{"compound": "free-standing HfO2 slab (parent phase: antipolar orthorhombic Pbca, orientation: (211), cation layers: 5)", "system": "indices in the a, b, c = 10.0, 5.2, 5.0 Å setting, adsorbate-free", "method": "r2SCAN+rVV10", "remark": "not checked against measurements", "cation interlayer distance d_1,2, counted from the surface and averaged over the two sides of the slab [Å]": 2.941, "cation interlayer distance d_2,3, counted from the surface and averaged over the two sides of the slab [Å]": 2.936}
{"compound": "m-ZrO2 (011) slab in vacuum (P21/c, 8 cation layers)", "system": "εxx = εyy = -1.5%, clean slab", "method": "r2SCAN+rVV10", "remark": "not checked against measurements", "cation interlayer distance d_1,2, counted from the surface and averaged over the two sides of the slab [Å]": 1.447, "cation interlayer distance d_2,3, counted from the surface and averaged over the two sides of the slab [Å]": 2.169, "cation interlayer distance d_3,4, counted from the surface and averaged over the two sides of the slab [Å]": 1.593, "cation interlayer distance d_4,5, counted from the surface and averaged over the two sides of the slab [Å]": 2.145}
{"compound": "freestanding (101)-oriented tetragonal Hf0.5Zr0.5O2 (P42/nmc) thin film with a thickness of 5 cation layers", "system": "(hkl) in the 3.6 × 3.6 × 5.2 Å cell setting, Hf/Zr ordered in alternate planes, in-plane εxx = εyy = -3%, no adsorbates", "method": "r2SCAN+rVV10", "remark": "not checked against measurements", "interplanar spacing of cation planes 1 and 2, indexed from the surface the polarization points toward [Å]": 3.059, "interplanar spacing of cation planes 2 and 3, indexed from the surface the polarization points toward [Å]": 3.080, "interplanar spacing of cation planes 3 and 4, indexed from the surface the polarization points toward [Å]": 3.072, "interplanar spacing of cation planes 4 and 5, indexed from the surface the polarization points toward [Å]": 3.008}